First-principles data

| Compound | Space group | System | Method | Electron effective mass [mₑ] |
|---|---|---|---|---|
| Bi<sub>2</sub>Sb<sub>2</sub>STe<sub>5</sub> | Cm, No. 8 | 2D sheet, 1 layer | rev-vdW-DF2 | 0.10 |
| MgZnC2N4 | P2/m | - | DFT (LDA) | 0.60 |
| NiO2 | R-3m | sheet, 4 layers | HSE06+D3 | 0.75 |
| orthorhombic perovskite YInO<sub>3</sub> | - | - | r2SCAN+rVV10 | 0.39 |